DFT results

Crystal & Space group & System & Theory & Result \\
\hline
GeTaTi & I4/mmm, #139 & (001) face, t$_{film}$ = 21.2 Å & DFT (LDA) & theoretical energy gap 0.00 eV \\
SrCa2Zn2Ga7 & R-3m & - & PET-OMat-S (machine-learned potential) & bulk modulus B$_0$ 45 GPa \\
CGe$_2$Si$_7$ & Imm2, #44 & boron replacing carbon, site fraction 1/5 & GFN1-xTB (tight binding) & theoretical energy gap between occupied and unoccupied states 0.000 eV \\
YSi2TaO8 & I-4m2 & - & DFT-PBEsol & a-axis lattice constant 6.665 angstrom; unit cell dimension c 5.944 angstrom; density 5.711 g cm⁻³; average distance from each atom to its closest neighbor 1.722 angstrom; Si–neighbour distance averaged over the 4 closest atoms 1.638 angstrom \\